## Y₂ErHoN₄ (P2/m)
r²SCAN shifted to the HSE06 gap results
refractive index at long wavelengths: 2.95
electronic permittivity: 8.71
refractive index at 589 nm: 3.00
birefringence at long wavelengths: 0.000
birefringence at 589 nm: 0.002
onset of direct absorption at 1 per μm: 1.39 eV

## MnCu₂Cs₂Cl₆ (C2/m)
r²SCAN+U+rVV10 shifted to the HSE06 gap results
refractive index at long wavelengths: 1.82
electronic permittivity: 3.31
refractive index at 589 nm: 1.86
birefringence at long wavelengths: 0.031
birefringence at 589 nm: 0.032
Abbe number: 25

## Ca₅SiO₁₂As₂ (P2₁2₁2₁)
r²SCAN shifted to the HSE06 gap results
refractive index at long wavelengths: 1.69
electronic permittivity: 2.87
refractive index at 589 nm: 1.71
birefringence at long wavelengths: 0.014
birefringence at 589 nm: 0.014
Abbe number: 57

## AlSrLiSb₂ (P3m1)
r²SCAN+rVV10 shifted to the HSE06 gap results
refractive index at long wavelengths: 3.27
electronic permittivity: 10.7
refractive index at 589 nm: 3.87
birefringence at long wavelengths: 0.012
birefringence at 589 nm: 0.471
onset of direct absorption at 1 per μm: 0.88 eV

## InAgRbBr₆ (C2)
r²SCAN+rVV10 shifted to the HSE06 gap results
refractive index at long wavelengths: 2.07
electronic permittivity: 4.27
refractive index at 589 nm: 2.15
birefringence at long wavelengths: 0.410
birefringence at 589 nm: 0.259
onset of direct absorption at 1 per μm: 1.25 eV

## Sr2Ca2BiSbO (I4mm)
r²SCAN+rVV10 shifted to the HSE06 gap results
refractive index at long wavelengths: 2.79
electronic permittivity: 7.81
refractive index at 589 nm: 3.25
birefringence at long wavelengths: 0.100
birefringence at 589 nm: 0.103
onset of direct absorption at 1 per μm: 1.48 eV

## CeNaP₂S₆ (P-1)
r²SCAN shifted to the HSE06 gap results
refractive index at long wavelengths: 2.06
electronic permittivity: 4.26
refractive index at 589 nm: 2.11
birefringence at long wavelengths: 0.153
birefringence at 589 nm: 0.163
Abbe number: 33

## TiMnCu₂S₄ (I-42m)
r²SCAN shifted to the HSE06 gap results
refractive index at long wavelengths: 2.94
electronic permittivity: 8.64
refractive index at 589 nm: 3.76
birefringence at long wavelengths: 0.143
birefringence at 589 nm: 0.373
onset of direct absorption at 1 per μm: 2.02 eV

## NaCu₂(SO₄)₂(OH)·H₂O (Cm)
r²SCAN shifted to the HSE06 gap results
refractive index at long wavelengths: 1.67
electronic permittivity: 2.78
refractive index at 589 nm: 1.69
birefringence at long wavelengths: 0.112
birefringence at 589 nm: 0.127
Abbe number: 43
experimental value: NaCu2(SO4)2(OH)(H2O) (natrochalcite, C2/m): refractive index = 1.655 (at 589 nm)

## Fe3O2F2 (Pmma)
r²SCAN+U shifted to the HSE06 gap results
refractive index at long wavelengths: 1.86
electronic permittivity: 3.45
refractive index at 589 nm: 1.92
birefringence at long wavelengths: 0.067
birefringence at 589 nm: 0.095
onset of direct absorption at 1 per μm: 2.72 eV

## NiAgRbF₆ (P312)
r²SCAN+U shifted to the HSE06 gap results
refractive index at long wavelengths: 1.67
electronic permittivity: 2.80
refractive index at 589 nm: 1.84
birefringence at long wavelengths: 0.160
birefringence at 589 nm: 0.308
onset of direct absorption at 1 per μm: 2.47 eV

## ZnAg₂SrF₈ (P-1)
r²SCAN shifted to the HSE06 gap results
refractive index at long wavelengths: 1.69
electronic permittivity: 2.87
refractive index at 589 nm: 1.77
birefringence at long wavelengths: 0.246
birefringence at 589 nm: 0.331
Abbe number: 8.0